{"formula": "GaN", "case": "platinum incorporated on the gallium sublattice (PtGa), charge 0, spin 3/2, about C3v symmetry, nucleus: Ga with 4 N at 1.94 to 1.95 Å, 6.38 Å from the atom with the most spin, mean of 6 alike", "xc": "DD-PBE0 on HSE06 geometries", "⁶⁹Ga quadrupolar coupling constant CQ [MHz]": 2.72, "atomic spin population (Voronoi partitioning) [electrons]": 0.001}